Computed values

At the r2SCAN meta-GGA level, a neutral Auᵢ center in Au1 Ca2 Si3 Zn4 in P4̄m2, No. 115 (30 atoms per supercell) shows a maximum host-atom displacement of 2.894 Å.
At the HSE06 hybrid DFT level, a (101)-oriented surface of Au1 Ni1 Sn4 in P4/mmm, No. 123 (film thickness 14.9 Å) shows a computed band gap Eg of 0.00 eV.
According to r2SCAN meta-GGA, a (101̄0)-oriented surface of C6 Li1 in P6/mmm, No. 191 (film thickness 7.5 Å) has a near-Fermi-level density of states (DOS, window half-width ≈ 0.2 eV) of 0.272 states/eV per atom.
At the SevenNet-l3i5 (machine-learned potential) level, a neutral V_Se center (next to 4 Sc) in Mg1 Sc4 Se8 Y1 in R3m, No. 160 (28-atom cell, chemical potentials of the pure elements) shows an E_f of 4.52 eV.
At the DFT (PBEsol) level, a (100)-oriented surface of ordered Na₀.₈Li₀.₂I in Immm, No. 71 (film thickness 8.9 Å) shows a computed band gap Eg of 3.36 eV.
At the HSE06 hybrid DFT level, Fe1 Li1 Nb1 Sn1 in F4̄3m, No. 216 shows a computed band gap Eg of 1.17 eV.
At the DFT (PBEsol) level, CuNb2O6 in P-1 (remark: not the ground state) shows a bulk modulus B of 106 GPa.
According to HSE06 hybrid DFT, a C_N center in Mo3 N2 in R3̄m, No. 166 (substituted fraction x = 1/14) has a ΔE_sub of 0.69 eV.
According to SOGGA, a neutral V_In center (site 1 of 5) in Ag1 Ba2 In7 in P4̄m2, No. 115 (30-atom cell, chemical potentials of the pure elements) (remark: doubtful: it includes the strain energy of another functional's geometry) has an E_f of 0.95 eV.
At the HSE06 hybrid DFT level, a (101)-oriented surface of I4 Se1 Tl2 in I4/mmm, No. 139 (film thickness 11.7 Å) shows a computed band gap Eg of 2.21 eV.
According to DFT (PBEsol), Pb substituting for Lu in LiLuC2O6 in R-3 (1 in 4) has a net μ_spin per cell of 0.990 μ_B and a maximum site-projected spin moment of 0.164 μ_B.
According to r2SCAN meta-GGA, an As_S center in a sheet of niobium disulphide (NbS₂) (substituted fraction x = 1/24) has a near-Fermi-level density of states (DOS, window half-width ≈ 0.4 eV) of 0.341 states/eV per atom.